First-principles data

DFT-HSE06 predicts that substitutional Sb on the Sn site (site 2 of 3) in Sn3Pb3SSe5 in P3m1, No. 156 (1 of 12 replaced) (remark: doubtful) has a substitution energy E_sub of 0.93 eV.

OFR2 predicts that Sn2Sc2Mg in P4/mbm, No. 127 (remark: doubtful: it includes the strain energy of another functional's geometry) has a formation energy per atom of -0.54 eV/atom.

DFT-r2SCAN gives the (11-20) surface of Y3N2 in R-3m (5.2 Å film) a work function Φ of 2.76 eV.

rMS-RPBEl predicts that substitutional Sc on the Ti site in Mo4Ti in R-3m, No. 166 (1 of 7 replaced) has a density of states N(E) averaged over approximately EF ± 0.4 eV of 0.604 states/eV per atom.

DFT-PBEsol gives Ni substituting for Ge (site 2 of 2) in TaGe2 in P6222 (5.56% Ni) a density of states N(E) averaged over approximately EF ± 0.4 eV of 0.341 states/eV per atom.

PBEsol+DMFT gives MnCa2O3 in Immm, No. 71 a largest paramagnetic-state d-shell local moment at long times of 4.862 μ_B and a largest instantaneous d-shell magnetic moment of 4.875 μ_B.

PET-OMAD-S (machine-learned potential) gives CuAgYLa in F-43m, No. 216 a formation energy per atom of -0.21 eV/atom.

DFT-HSE06 predicts that a neutral S vacancy (site 3 of 3) in Zn6S5Se in C222 (24-atom cell, from the pure elements) has a formation energy of 3.91 eV.

DFT-HSE06 predicts that ordered In0.25Al0.75BAs2 in Cm, No. 8 has a density of states N(E) averaged over approximately EF ± 0.4 eV of 0.033 states/eV per atom.

DFT-HSE06 predicts that a neutral native Sn interstitial in orthorhombic SnCd2O4 (pure-element reservoirs, 28-atom supercell) (remark: doubtful: it includes the strain energy of another functional's geometry) has a formation energy of 6.24 eV.

r2SCAN+rVV10 gives an isolated sheet of Sn2MoHfSe8 in C2/m, No. 12 (1 monolayer) (remark: not the ground state) an average nearest-neighbor distance ⟨dNN⟩ of 2.630 Å, a thickness d from the bottommost to the topmost atom of 3.210 Å, an a of 7.359 Å and a lattice parameter b of 13.33 Å.

MS1 gives Pd4Pt4WMo2Cr in Pmm2, No. 25 a density of states N(E) averaged over approximately EF ± 0.4 eV of 0.620 states/eV per atom, an electron spin polarization in an energy window around EF of 11.22 % and a largest atomic spin magnetic moment of 2.594 μ_B.

HSE06+D3(BJ) predicts that Ga substituting for Sn (site 2 of 3) in VSn3S6Se2 in P2/m (1 in 6) has a density of states N(E) averaged over approximately EF ± 0.4 eV of 0.202 states/eV per atom, an electron spin polarization in an energy window around EF of 37.46 %, a net spin magnetisation per cell of 1.303 μ_B and a largest atomic spin magnetic moment of 1.161 μ_B.

optB88-vdW predicts that substitutional Hg on the Ga site (4-fold site) in Ga3Pd4La2Si in C222, No. 21 (1 of 9 replaced) (remark: doubtful: it includes the strain energy of another functional's geometry) has a substitution energy E_sub of 0.14 eV.

HISS predicts that a neutral S-site vacancy (next to 1 Nb and 2 V) in a sheet of NbMoVS6 (27 atoms per supercell) has a net spin magnetisation per cell of 4 μ_B and a largest atomic spin magnetic moment of 1.414 μ_B.

DFT-r2SCAN predicts that a neutral Zn-site vacancy in Zn3RuLa2 in R-3m, No. 166 (24 atoms per supercell) has a density of states N(E) averaged over approximately EF ± 0.4 eV of 0.744 states/eV per atom.

DFT-r2SCAN predicts that substitutional Al on the Zn site in Zn2La2AsSbO2 in P4mm, No. 99 (1 of 8 replaced) has a theoretical maximum gap around the Fermi energy of 0.312 eV and a theoretical occupied-unoccupied gap of 0.000 eV.

DFT-PBEsol gives CaZr2TeO8 in Cmmm a theoretical maximum gap around the Fermi energy of 2.117 eV and a theoretical occupied-unoccupied gap of 2.117 eV.

DFT-r2SCAN predicts that Zn3S2Te in P63mc, No. 186 has a formation energy per atom of -0.78 eV/atom.

DFT-HSE06 predicts that the (10-10) surface of Nb2RuAl3 in P63/mmc (8.9 Å film) (remark: doubtful: it includes the strain energy of another functional's geometry) has a surface energy γ of 1.84 J/m².

DFT-PBEsol predicts that In2BaTe4 in P4/nbm, No. 125 (remark: without LO-TO splitting) has a highest phonon wavenumber at q = 0 (without LO–TO splitting) of 189 cm-1.

r2SCAN+SOC predicts that Cu substituting for Ir (site 2 of 2) in VMoIr6 in P-6m2 (8.33% Cu) has a density of states N(E) averaged over approximately EF ± 0.4 eV of 0.597 states/eV per atom.

GAM predicts that AlAu6Y in C2/m, No. 12 has a density of states N(E) averaged over approximately EF ± 0.4 eV of 0.298 states/eV per atom.

EV93 predicts that TaAu3Se4 in P-43m, No. 215 has a directional harmonic mean hole mass ⟨1/mh*⟩⁻¹ of 0.478 m_e.